First-principles data

TiRu3O8 (space group Immm); PBEsol; density of states N(E) averaged over approximately EF ± 0.4 eV: 0.571 states/eV per atom
tetragonal Sc₃Ru₂Ga (space group P4/mmm, no. 123); r2SCAN; density of states N(E) averaged over approximately EF ± 0.4 eV: 0.444 states/eV per atom
orthorhombic SrNiSn₃ (space group Fmm2, no. 42); r2SCAN+rVV10; density of states N(E) averaged over approximately EF ± 0.4 eV: 0.341 states/eV per atom
AlB3Sb3As (space group Cm); PBEsol; density of states N(E) averaged over approximately EF ± 0.4 eV: 0.088 states/eV per atom; enthalpy of mixing ΔH_mix from the Cm end members AlB₃As₄ and AlB₃Sb₄: 12.88 meV per atom